Formula  Symmetry  System  Functional  Mean atomic volume [Å3/atom]
As₄S₃O  P1, triclinic  (001)-plane biaxial strain: -3%  PET-OMAD-S+D3(BJ) (machine-learned potential)  19